First-principles data

Task: estimate the PBEsol result for an In substitutional on Mg in cubic SrCa3Mg [No. 221] (1 in 6).
Answer: substitution energy E_sub -1.1 eV

Q: What does PBEsol+D3 give for a Sb substitutional on Ge in orthorhombic Si4C3Ge [No. 38] (1 in 4) (remark: doubtful: it includes the strain energy of another functional's geometry)?
A: The substitution energy E_sub is 1.6 eV.

Q: What does PET-OMat-S (machine-learned potential) give for an Ag substitutional on Cu in orthorhombic SrCu2O3 [No. 65] (1 in 12)?
A: The substitution energy E_sub is 1.2 eV.

Task: estimate the PET-OMat-S (machine-learned potential) result for a Pd substitutional on Ir in cubic IrAs3 [No. 204] (1 in 8).
Answer: substitution energy E_sub 0.7 eV

Task: estimate the r2SCAN result for a Br substitutional on S (6-fold site) in hexagonal Nb3S4 [No. 176] (1 in 16).
Answer: substitution energy E_sub 1.8 eV

Task: estimate the N12 result for a Sn substitutional on Sb (site 2 of 3) in monoclinic Ge2BiSb3Te8 [No. 8] (1 in 9) (remark: doubtful: it includes the strain energy of another functional's geometry).
Answer: substitution energy E_sub -0.2 eV

Task: estimate the r²SCAN+D3(BJ) result for As substituting for Se (site 2 of 7) in GeGa4Se7 [Pc] (1 in 28) (remark: doubtful: it includes the strain energy of another functional's geometry).
Answer: substitution energy E_sub 1.7 eV

Task: estimate the PBEsol result for an Ag substitutional on Rh in tetragonal HfZrMoRh [No. 99] (1 in 8).
Answer: substitution energy E_sub 1.5 eV

Q: What does r²SCAN+SOC give for a Si substitutional on Al in hexagonal Ti3Ir2NiAl3 [No. 189] (1 in 9) (remark: doubtful: it includes the strain energy of another functional's geometry)?
A: The substitution energy E_sub is -0.1 eV.

Task: estimate the PET-OMat-S (machine-learned potential) result for N substituting for P (site 4 of 4) in In3Al3P4As2 [P3m1] (1 in 12).
Answer: substitution energy E_sub 0.4 eV

Q: What does LDA give for a Ga substitutional on Al (site 1 of 2) in tetragonal ordered In0.25Al0.75P [No. 115] (1 in 12) (remark: doubtful: it includes the strain energy of another functional's geometry)?
A: The substitution energy E_sub is 0.5 eV.

Q: What does PBEsol give for Al substituting for In (site 1 of 2) in Sc12TiIn3 [P4/mmm] (1 in 6)?
A: The substitution energy E_sub is 0.2 eV.

Q: What does r²SCAN+D3(BJ) give for Mg substituting for Ru in RuB2 [Pmmn] (1 in 8)?
A: The substitution energy E_sub is 2.5 eV.

Q: What does LDA give for a Re substitutional on Si in tetragonal Ta2Si [No. 140] (1 in 8) (remark: doubtful: it includes the strain energy of another functional's geometry)?
A: The substitution energy E_sub is 2.2 eV.

Q: What does LDA give for a Pb substitutional on Ga (site 2 of 5) in triclinic In3Ga5As7Sb [No. 1] (1 in 10) (remark: doubtful: it includes the strain energy of another functional's geometry)?
A: The substitution energy E_sub is 1.2 eV.

Task: estimate the r2SCAN result for a Ni substitutional on Pd in hexagonal LaPd2Al3 [No. 191] (1 in 12).
Answer: substitution energy E_sub 0.9 eV